Computed values

[r²SCAN+rVV10+SOC] PtPdTe2Se2 (P21/c, #14), point defect P(Se), on 1 of 8 sublattice sites: calculated gap between filled and empty levels = 0.000 eV